Computed values

aqueous Si–N bond cleavage in Si(NHSiH3)2F-NHSiH3 (Si3N4 cluster model) by H2O with the assistance of H3PO4, 3 further explicit waters, etchant at 1 mol/L, associative path
functional: r2SCAN-D4/SMD//B3LYP-D4
remark: this method missed its lab check
Gibbs energy of the seventh transition state relative to the separated reactants, Si-N breaks, 25 °C: 32.7 kJ/mol